amorphous HfO2 with 6.7 F per nm², surface Hf atom (bonded to 5 O and F, and to N of the adsorbate; 3.4 Å below the adsorbate-free surface's top heavy atom) beside intact adsorbed SiMe2(NMe2)2, coverage 0.84 per nm² by r2SCAN on r2SCAN+rVV10 geometries (remark: one small patch, and a learned potential made the glass; the surface is metastable, as it has a lower form) => net Bader charge of the hafnium atom in the ground state 2.64 e, final-state Bader charge of Hf, including the core-hole charge 2.77 e